Simulation summary

* GaS multilayer of 4 layers stacked AbbA-CaaC-BccB-CbbC, site order: bottom to top, uppercase = anion: rev-vdW-DF2 (remark: not checked against measurements) van der Waals gap between the facing atomic planes of layers 1 and 2 from the bottom 3.128 Å, van der Waals gap between the facing atomic planes of layers 2 and 3 from the bottom 3.123 Å, van der Waals gap between the facing atomic planes of layers 3 and 4 from the bottom 3.163 Å
* gaseous AsH2(SMe), name: (methanethiolato)arsine: binary-encounter-Bethe (BEB) theory on Hartree-Fock orbitals with an ωB97M-V threshold (remark: this method missed its lab check) peak total electron-impact ionisation cross-section 11.5 Å²
* m-HfO2, (H_i–Mg_Hf) defect complex, total magnetic moment 1 μB for q = -2 and 0 μB for q = -3, metastable configuration at q = -2: r²SCAN (remark: one charge is never the lowest (negative U); the pair isn't bound at some charges; such energies were too low in their lab check) vertical optical transition energy for electron ionization at q = -3 3.71 eV
* amorphous In-Ga-Zn oxide (In:Ga:Zn = 1:2:1), Ga atom (bonded to 4 O; 3.14 Å from the defect) at interstitial H (charge -1; as H on metal; nearest metals Ga at 1.6 Å, Zn at 2.2 Å, Zn at 2.6 Å, Ga at 3.1 Å and Ga at 3.2 Å): HSE06 on r²SCAN geometries (remark: such values missed their lab check; a learned potential made the glass; usually not the lowest form at this charge; includes a lasting rearrangement of the glass) ⁷¹Ga quadrupolar coupling constant C_Q 13.0 MHz
* beta-Si3N4 (P63/m), C on Si's site next to a vacancy of N, on the N site with 3 Si neighbours at a mean 1.73 Å, net spin 0 μB at charge +3 and 1 μB at charge +2: DD-r²SCAN (remark: one charge is never the lowest (negative U); such values missed their lab check) Franck–Condon relaxation energy in charge state +3 after a vertical transition from charge state +2 2.01 eV, S_HR in charge state +3, from the geometry of charge state +2 63, effective vibrational quantum ħΩ at charge +3 along the generalized coordinate Q between charge states +3 and +2 30 meV, Franck–Condon relaxation energy in charge state +2 after a vertical transition from charge state +3 1.96 eV, S_HR in charge state +2, from the geometry of charge state +3 48, effective vibrational quantum ħΩ at charge +2 along the generalized coordinate Q between charge states +3 and +2 38 meV
* alpha-quartz SiO2 (#154), (V_O–S_O) defect complex, charge +1, spin 1/2, about C1 symmetry, nucleus: O with 2 Si at 1.61 Å, 4.64 Å from the atom with the most spin: HSE06 (remark: this charge is never the stable one) ¹⁷O Fermi contact term -13.2 MHz, A_dip(¹⁷O) (A∥ = A_iso + 2A_dip) -1.29 MHz, quadrupolar coupling constant χ of oxygen-17 -5.40 MHz, asymmetry parameter η 0.16, spin density integrated over the atom's Voronoi cell 0.010 electrons, s-orbital spin population in the atom's PAW sphere 0.001 electrons
* a-In-Ga-O (cation ratio In:Ga = 2:1), mean spectrum of 8 random O atoms, quenched structure 4, no defects, broadening of 1 eV, energy axis shifted so the ZnO peak matches experiment: r²SCAN with half a core hole (remark: such values missed their lab check; a learned potential made the glass) O K-edge absorption threshold (taken at a cross-section of 0.25 Mb) 531.59 eV, centroid energy of the O K-edge absorption spectrum between 528 and 548 eV 538.60 eV, O K-edge XAS peak position (1st of 2 peaks) 533.8 eV, E_peak (O K-edge XAS, 2nd of 2 peaks) 538.2 eV
* hexagonal MoP (#187), Si_Mo, element-rich limits at μ_i = μ_i(pure element) or where a vacancy formation energy reaches zero, other compounds neglected: PBEsol on r²SCAN geometries (remark: not checked against measurements) solution energy of Si under Mo-rich conditions, relative to bulk Si 3.76 eV, solution energy of Si under P-rich conditions, relative to bulk Si 2.23 eV
* cubic AlAs (#216), iron on the aluminum sublattice at the As-core 90° Shockley partial dislocation, Burgers vector 1/6⟨112⟩, line along ⟨110⟩, glide plane (111), core structure: glide set, with the double-period reconstruction, one defect per 16.1 Å of line: dielectric-dependent r²SCAN hybrid on r²SCAN geometries (remark: the same calculation in r2SCAN missed its lab check in Si; includes the potential of a charged line, which depends on the cell) binding energy to the dislocation in charge state -1 (positive = attractive) 0.88 eV
* initially bare Ag(111), after adsorbing 4.6 H per nm², removal of one surface atom as Ag(g), 0.86 nm² cell: rev-vdW-DF2//r²SCAN+rVV10 (remark: not checked against measurements; an upper bound) ΔE_removal at the most favorable site found, with any ligands drawn from the surface 3.44 eV
* P-site-doped BP (F-43m) with 6.7×10²⁰ Te atoms per cm³ (1.56% of that sublattice), neutral dopants on a regular lattice, r2SCAN cell of the dopant-free crystal, SOC off: TASK on r²SCAN geometries (remark: not checked against measurements) ΔE_V on doping (host-core aligned) -0.025 eV, spectral weight retained by the valence band edge 99 %, VBM weight on Te 1.1 %, conduction-band shift ΔE_c relative to the undoped crystal, aligned at the host cores -0.061 eV, unfolded spectral weight of the conduction band minimum 99 %, projection of the CBM state onto Te 2.9 %
* cubic BAs (#216), Ba_B: r²SCAN with HSE06 band edges (remark: this method missed its lab check) maximum stable charge state 1 e, lowest value of q among the stable charge states -1 e
* Si2H6 on nickel-terminated δ-Ni2Si(100) (axes b < a < c) with a pre-existing PF3 coverage of 2.9 per nm², slab cell with a surface area of 1.05 nm²: rev-vdW-DF2 (remark: the layer rearranges into a higher form than its reference, and a lower one may exist; it may split as it lands) shortest adsorbate-to-substrate Si–Ni bond distance 2.29 Å, shortest adsorbate-to-substrate H–Ni bond distance 1.56 Å, r_max(Si–H), adsorbate-internal bonds 1.76 Å, Si–Si bond distance in the adsorbate 2.36 Å
* reaction SiH3N(CH3)2* → N(CH3)2* + SiH3* on Si-terminated C54-TiSi2(111) precovered with 13.2 F per nm², slab cell with a surface area of 1.36 nm²: r²SCAN+rVV10//rev-vdW-DF2 (remark: the same calculation in rev-vdW-DF2 missed its lab check on clean surfaces' barriers; the layer has a lower arrangement that the search missed; the barrier may be too high, as the path starts above the reactants' lowest state; the surface itself rearranges; counts from the reactant's rearranged layer; the top may be too high, as its layer is in a higher form than the reactant's; the search may have missed a lower arrangement of the layer; may include a further rebuilding of the surface; the layer is metastable; the clean surface's value is doubtful; it binds differently on the clean surface) transition-state destabilisation relative to the clean surface, both energies referenced to the gas (positive = less stable) 0.69 eV
* breaking of the Si-O bond in a cluster model of SiGe, SiH(GeH3)2-OH, on reaction with H3PO4 in the aqueous phase, microsolvated by 3 extra waters, 1 mol/L etchant, associative route, not the most favorable path found: ωB97M-V/SMD//B3LYP-D4 (remark: this method missed its lab check; rough, as a constrained structure stands in for a saddle) Gibbs free energy barrier at 25 °C (largest rise from the reactants or any preceding minimum) 63.0 kJ mol⁻¹
* the aqueous cleavage of the Si-Ge bond of Si(GeH3)(OH)F-GeH3 (a cluster model of SiGe) by OH⁻, 3 further explicit waters, etchant at 1 mol/L, associative path: ωB97M-V/SMD//B3LYP-D4 (remark: this method missed its lab check) relative free energy of the product complex (PC) at 25 °C, with the sum of the isolated reactants set to zero -123.2 kJ mol⁻¹
* HfZrO4 (#7), (N_O–N_O) defect complex, polar orthorhombic phase, Hf and Zr in alternate (001) planes, charge +3, spin 1/2, on the O site with 2 Hf and 1 Zr at a mean 2.11 Å and the O site with 2 Hf and 2 Zr at a mean 2.19 Å, about C1 symmetry, nucleus: Hf with 6 O at 1.96 to 2.35 Å and 2 N at 2.21 to 2.70 Å, 2.7 Å from the atom with the most spin: PBEsol on HSE06 geometries spin density integrated over the atom's Voronoi cell 0.034 electrons
* hexagonal TaN (#187), (10-10) cleavage through a layer of interstitial O, WC-type, O at 2.95 atoms/nm² (1 per 4 primitive cells of the plane), neutral cell, cleavage between planes 1.70 Å apart, N outermost on one fracture face and Ta on the other: RPBE on rescaled r²SCAN geometries (remark: not checked against measurements; may be of another magnetic state) W_sep(with O) − W_sep(pure) per O atom for rigid cleavage -2.72 eV, maximum traction under rigid separation (estimated at the r2SCAN peak-traction opening) 44.9 GPa, estimated change in peak cohesive stress (σ_max − σ_max,pure)/σ_max,pure at the r2SCAN peak-traction opening -18.9 %
* single Co atom adsorbed on a pseudomorphic Ni bilayer on Cu(111): PBEsol (remark: not checked against measurements; the added element's arrangement is assumed) minimum activation energy for surface diffusion by hopping 0.134 eV
* tetragonal HfSiO4 (#141), Mn_Hf, charge -2, spin 5/2, about D2d symmetry, nucleus: O with 1 Si at 1.63 Å and 2 Hf at 2.07 to 2.33 Å, 4.57 Å from the atom with the most spin, mean of 4 alike: HSE06 principal component of A(¹⁷O) with the smallest absolute value -0.25 MHz, ¹⁷O A-tensor eigenvalue of intermediate magnitude -0.26 MHz, ¹⁷O principal hyperfine coupling constant (largest in magnitude) -0.66 MHz, core contribution to the ¹⁷O Fermi contact term 0.02 MHz
* wurtzite GaN (#186), (P_N–Fe_Ga) defect complex, charge state -1, Cs symmetry: HSE06 at r²SCAN's lattice mean separation of the defect's phosphorus atom from 3 neighbouring gallium atoms 2.198 Å
* N adsorbed on clean Ir(100), coverage 0.9 nm⁻², 1.18 nm² slab cell: r²SCAN+rVV10 (remark: from a provisional projection) mean ICOHP in the starting surface of the iridium–iridium back bonds that remain intact, surface Ir subsequently bonded to 1 added N -1.62 eV, avg. ICOHP (Ir–Ir back bonds, intact), after modification, surface Ir bound to 1 added N -1.42 eV
* amorphous 4:1:1 indium-gallium-zinc oxide, O atom (of a hydroxyl; neighbours Ga at 1.93 Å (which has 5 O), In at 2.25 Å (6 O); H at 0.971 Å; 0.97 Å from the defect) at interstitial H (charge +1; as a hydroxyl; nearest metals Ga at 2.3 Å, Ga at 2.6 Å, In at 2.7 Å, Zn at 3.2 Å and In at 3.2 Å): r²SCAN with half a core hole (remark: such values missed their lab check; a learned potential made the glass) ΔE_onset (O K-edge XAS, relative to the same atom without the defect) 2.06 eV, O K-edge XANES centroid shift (same atom, with defect minus without) 1.59 eV
* cation–anion codoped Pca2₁ HfO2 (Y on 3.12% of cation sites, F on 1.56% of anion sites), zero external stress, one Hf31YO63F SQS supercell, one domain, index 1 for the long axis and 3 for the polar axis, pointing along P relative to fluorite: HSE06 (remark: not checked against measurements) elastic stiffness C44 98 GPa, elastic stiffness C55 89 GPa, elastic stiffness C66 132 GPa